{"compound": "chalcopyrite MgGeP2", "experimental value": "MgGeP2 (sphalerite, F-43m): density 2.92 g/cm³ (298 K, X-ray)", "method": "HSE06 hybrid DFT", "a [Å]": 5.754, "unit cell dimension c [Å]": 10.61, "D_calc [g/cc]": 3.005, "mean nearest-neighbour distance [Å]": 2.380}
{"compound": "Fr2TiCl6", "space_group": "Fm-3m", "method": "r2SCAN meta-GGA", "a [Å]": 10.52, "D_calc [g/cc]": 4.035, "mean nearest-neighbour distance [Å]": 2.662, "mean separation ⟨d⟩ between francium and its 12 closest neighbors [Å]": 3.728}